DFT results

crystal; system; theory; remark; closest nonbonded contact between adsorbate O and surface Si [Å]; largest adsorption-induced change in O-O bond length [Å]
O2 on Si-H-terminated α-cristobalite SiO2(101) (4.9 Si-H per nm²); coverage 0.61 × 10¹⁴ cm⁻², molecular state; r²SCAN+rVV10; at best metastable, as a reacted form is lower in r2SCAN+rVV10; 3.36; 0.000